Calculated properties

We ran r2SCAN on a Zn atom (bonded to 4 O at 1.90 to 2.07 Å) in amorphous InGaZnO4 of low density (4.75 g/cm³) (defect-free, quenched sample 6) (remark: such values missed their lab check; a learned potential made the glass) and found that its ⁶⁷Zn NMR quadrupolar coupling parameter C_Q is 22.9 MHz and its quadrupolar asymmetry parameter η$_Q$ is 0.64.